{"compound": "BaLi4Sb2", "space_group": "R-3m", "system": "shear strain of +6.75% between the [0001] and [11-20] directions", "method": "HSE03", "onset of strong absorption (10 per μm) [eV]": 1.886, "reflectance at 589 nm [%]": 36.31, "refractive index at 589 nm": 3.739, "extinction coefficient at 589 nm": 1.013, "refractive index at 193 nm": 0.951, "extinction coefficient at 193 nm": 1.894}
{"compound": "GeIn4O14Si3", "space_group": "R-3m", "method": "HSE", "onset of strong absorption (10 per μm) [eV]": 5.686, "reflectance at 589 nm [%]": 9.039, "refractive index at 589 nm": 1.860, "extinction coefficient at 589 nm": 0.000, "refractive index at 193 nm": 2.077, "extinction coefficient at 193 nm": 0.223}
{"compound": "AsO16P2SbSc4", "space_group": "Immm", "system": "uniaxially strained by -1.2% along [010]", "method": "HSE", "onset of strong absorption (10 per μm) [eV]": 5.933, "reflectance at 589 nm [%]": 10.85, "refractive index at 589 nm": 1.982, "extinction coefficient at 589 nm": 0.000, "refractive index at 193 nm": 2.556, "extinction coefficient at 193 nm": 0.257}
{"compound": "AlBi2IS4", "space_group": "C2/m", "system": "ε_biax = +2% in the (001) plane", "method": "r²SCAN", "onset of strong absorption (10 per μm) [eV]": 2.594, "reflectance at 589 nm [%]": 31.11, "refractive index at 589 nm": 3.521, "extinction coefficient at 589 nm": 0.070, "refractive index at 193 nm": 1.396, "extinction coefficient at 193 nm": 1.326}
{"compound": "BiC3LuN6", "space_group": "R3", "method": "DD-RSH-CAM", "onset of strong absorption (10 per μm) [eV]": 4.765, "reflectance at 589 nm [%]": 12.29, "refractive index at 589 nm": 2.080, "extinction coefficient at 589 nm": 0.000, "refractive index at 193 nm": 2.073, "extinction coefficient at 193 nm": 1.349}
{"compound": "BaHfSe3", "space_group": "Amm2", "method": "HSE", "onset of strong absorption (10 per μm) [eV]": 1.789, "reflectance at 589 nm [%]": 31.44, "refractive index at 589 nm": 3.372, "extinction coefficient at 589 nm": 0.749, "refractive index at 193 nm": 1.846, "extinction coefficient at 193 nm": 1.256}
{"compound": "Hf2S5SeSn", "space_group": "P3m1", "method": "r2SCAN+rVV10", "onset of strong absorption (10 per μm) [eV]": 2.165, "reflectance at 589 nm [%]": 33.90, "refractive index at 589 nm": 3.753, "extinction coefficient at 589 nm": 0.346, "refractive index at 193 nm": 2.452, "extinction coefficient at 193 nm": 1.769}
{"compound": "HgSb2SeSCl2", "space_group": "Cm", "method": "r2SCANh", "onset of strong absorption (10 per μm) [eV]": 1.934, "reflectance at 589 nm [%]": 37.16, "refractive index at 589 nm": 3.934, "extinction coefficient at 589 nm": 0.836, "refractive index at 193 nm": 1.126, "extinction coefficient at 193 nm": 2.094}
{"compound": "Ge", "space_group": "P43212", "system": "+1.5% biaxial strain in the (100) plane", "measured": "unstrained Ge (diamond, Fd-3m): refractive index 4 (300 K)", "method": "revPBE0", "onset of strong absorption (10 per μm) [eV]": 1.949, "reflectance at 589 nm [%]": 49.98, "refractive index at 589 nm": 5.768, "extinction coefficient at 589 nm": 0.567, "refractive index at 193 nm": 1.075, "extinction coefficient at 193 nm": 2.979}
{"compound": "Ca3PSb", "space_group": "Pmmn", "system": "in the Sr3PSb lattice", "method": "DD-r2SCANH", "onset of strong absorption (10 per μm) [eV]": 2.226, "reflectance at 589 nm [%]": 32.95, "refractive index at 589 nm": 3.686, "extinction coefficient at 589 nm": 0.171, "refractive index at 193 nm": 1.161, "extinction coefficient at 193 nm": 1.794}
{"compound": "GaN8ScY6", "space_group": "P2/m", "method": "evGW@r2SCAN", "onset of strong absorption (10 per μm) [eV]": 1.905, "reflectance at 589 nm [%]": 29.66, "refractive index at 589 nm": 3.243, "extinction coefficient at 589 nm": 0.664, "refractive index at 193 nm": 2.579, "extinction coefficient at 193 nm": 1.262}
{"compound": "Ge2HfO8Zr", "space_group": "P-42m", "method": "HSE", "onset of strong absorption (10 per μm) [eV]": 5.330, "reflectance at 589 nm [%]": 12.89, "extinction coefficient at 589 nm": 0.000, "refractive index at 193 nm": 2.502, "extinction coefficient at 193 nm": 0.343}
{"compound": "AlCl6In", "space_group": "C2", "system": "+1.5% strain along [100], no Poisson relaxation", "method": "EV93", "onset of strong absorption (10 per μm) [eV]": 4.619, "reflectance at 589 nm [%]": 8.961, "refractive index at 589 nm": 1.855, "extinction coefficient at 589 nm": 0.000, "refractive index at 193 nm": 2.303, "extinction coefficient at 193 nm": 0.325}
{"compound": "Ag2CdSnTe4", "space_group": "I-42m", "system": "+2% strain along [001], no Poisson relaxation", "method": "M11", "onset of strong absorption (10 per μm) [eV]": 4.554, "reflectance at 589 nm [%]": 16.44, "refractive index at 589 nm": 2.364, "extinction coefficient at 589 nm": 0.000, "refractive index at 193 nm": 2.530, "extinction coefficient at 193 nm": 0.863}
{"compound": "4H-S2Sn", "space_group": "P6_3mc", "system": "2 GPa", "measured": "S2Sn (P-3m1) at ambient pressure: refractive index 2.85 (in the basal plane)", "method": "DD-RSH-CAM", "onset of strong absorption (10 per μm) [eV]": 3.182, "reflectance at 589 nm [%]": 23.23, "refractive index at 589 nm": 2.861, "extinction coefficient at 589 nm": 0.000, "refractive index at 193 nm": 3.070, "extinction coefficient at 193 nm": 1.859}
{"compound": "Hg3PbS2Se2", "space_group": "Cmm2", "method": "r²SCAN", "onset of strong absorption (10 per μm) [eV]": 1.746, "reflectance at 589 nm [%]": 33.96, "refractive index at 589 nm": 3.502, "refractive index at 193 nm": 1.635, "extinction coefficient at 193 nm": 1.361}
{"compound": "As2S3", "space_group": "P2_1/m", "measured": "As2S3 (amorphous): refractive index 2.4 (at 2000 nm)", "method": "HSE06+D3(BJ)", "remark": "doubtful", "onset of strong absorption (10 per μm) [eV]": 1.639, "refractive index at 589 nm": 4.937, "extinction coefficient at 589 nm": 2.374}
{"compound": "CMgZn", "space_group": "P4_222", "method": "r2SCAN0", "onset of strong absorption (10 per μm) [eV]": 2.882, "reflectance at 589 nm [%]": 26.37, "refractive index at 589 nm": 3.111, "extinction coefficient at 589 nm": 0.004, "refractive index at 193 nm": 2.437, "extinction coefficient at 193 nm": 2.291}
{"compound": "CaSnN2", "space_group": "P4/nmm", "system": "on the lattice of CaZrN2", "method": "r2SCANh", "onset of strong absorption (10 per μm) [eV]": 3.291, "reflectance at 589 nm [%]": 19.53, "refractive index at 589 nm": 2.583, "extinction coefficient at 589 nm": 0.009, "refractive index at 193 nm": 2.314, "extinction coefficient at 193 nm": 1.228}
{"compound": "Ga4AlP5", "space_group": "I-4m2", "system": "at 6 GPa", "method": "TASK", "onset of strong absorption (10 per μm) [eV]": 3.975, "reflectance at 589 nm [%]": 24.19, "refractive index at 589 nm": 2.936, "extinction coefficient at 589 nm": 0.000, "extinction coefficient at 193 nm": 3.077}
{"compound": "Ge3SeTe2", "space_group": "I4/mmm", "method": "GW (G₀W₀@HSE06)", "onset of strong absorption (10 per μm) [eV]": 0.610, "reflectance at 589 nm [%]": 74.99, "refractive index at 589 nm": 3.549, "extinction coefficient at 589 nm": 6.006, "refractive index at 193 nm": 1.324, "extinction coefficient at 193 nm": 1.211}
{"compound": "LiAg2Cl3", "space_group": "Fmmm", "method": "HSE", "onset of strong absorption (10 per μm) [eV]": 4.941, "reflectance at 589 nm [%]": 10.45, "refractive index at 589 nm": 1.956, "extinction coefficient at 589 nm": 0.000, "refractive index at 193 nm": 2.235, "extinction coefficient at 193 nm": 0.935}
{"compound": "CdMg4O6Zn", "space_group": "C2", "method": "r²SCAN", "onset of strong absorption (10 per μm) [eV]": 4.367, "reflectance at 589 nm [%]": 9.739, "refractive index at 589 nm": 1.907, "extinction coefficient at 589 nm": 0.000, "refractive index at 193 nm": 2.080, "extinction coefficient at 193 nm": 0.440}
{"compound": "Li3BiO4", "space_group": "I-43m", "system": "on the lattice of Li3NbO4", "method": "HSE", "onset of strong absorption (10 per μm) [eV]": 3.822, "reflectance at 589 nm [%]": 10.94, "refractive index at 589 nm": 1.988, "extinction coefficient at 589 nm": 0.000, "refractive index at 193 nm": 1.839, "extinction coefficient at 193 nm": 0.487}
{"compound": "GaSc2N3", "space_group": "Imm2", "method": "r²SCAN", "onset of strong absorption (10 per μm) [eV]": 3.768, "reflectance at 589 nm [%]": 20.10, "refractive index at 589 nm": 2.625, "extinction coefficient at 589 nm": 0.000, "refractive index at 193 nm": 2.190, "extinction coefficient at 193 nm": 2.135}
{"compound": "SiSe2", "space_group": "Ibam", "method": "DSH", "onset of strong absorption (10 per μm) [eV]": 4.843, "reflectance at 589 nm [%]": 14.39, "refractive index at 589 nm": 2.222, "extinction coefficient at 589 nm": 0.000, "refractive index at 193 nm": 3.369, "extinction coefficient at 193 nm": 0.971}
{"compound": "Mg2SiS4", "space_group": "P-3m1", "method": "r²SCAN", "onset of strong absorption (10 per μm) [eV]": 4.583, "reflectance at 589 nm [%]": 16.14, "refractive index at 589 nm": 2.343, "extinction coefficient at 589 nm": 0.000, "refractive index at 193 nm": 2.859, "extinction coefficient at 193 nm": 1.472}
{"compound": "AgIMg2O6", "space_group": "R3", "method": "HSE03", "onset of strong absorption (10 per μm) [eV]": 5.057, "reflectance at 589 nm [%]": 10.67, "refractive index at 589 nm": 1.970, "extinction coefficient at 589 nm": 0.014, "refractive index at 193 nm": 2.123, "extinction coefficient at 193 nm": 0.443}
{"compound": "AuCs5O2Te", "space_group": "P4/mmm", "system": "uniaxially strained by -1.5% along [001]", "method": "r²SCAN", "onset of strong absorption (10 per μm) [eV]": 2.708, "reflectance at 589 nm [%]": 12.96, "refractive index at 589 nm": 2.125, "extinction coefficient at 589 nm": 0.022, "refractive index at 193 nm": 1.470, "extinction coefficient at 193 nm": 0.940}
{"compound": "SiC2N4", "space_group": "Pn-3m", "system": "+2.4% biaxial strain in the (111) plane", "method": "evGW@r2SCAN", "onset of strong absorption (10 per μm) [eV]": 8.410, "reflectance at 589 nm [%]": 4.061, "refractive index at 589 nm": 1.505, "extinction coefficient at 589 nm": 0.000, "refractive index at 193 nm": 1.692, "extinction coefficient at 193 nm": 0.000}
{"compound": "B6CaO12Pb2", "space_group": "R-3", "method": "r²SCAN", "onset of strong absorption (10 per μm) [eV]": 5.474, "reflectance at 589 nm [%]": 8.844, "refractive index at 589 nm": 1.847, "extinction coefficient at 589 nm": 0.000, "refractive index at 193 nm": 2.287, "extinction coefficient at 193 nm": 0.733}
{"compound": "NO2SrTa", "space_group": "Pmc2_1", "system": "+2% strain along [010], no Poisson relaxation", "method": "TASK", "onset of strong absorption (10 per μm) [eV]": 3.716, "reflectance at 589 nm [%]": 17.30, "refractive index at 589 nm": 2.424, "extinction coefficient at 589 nm": 0.002, "refractive index at 193 nm": 2.221, "extinction coefficient at 193 nm": 1.046}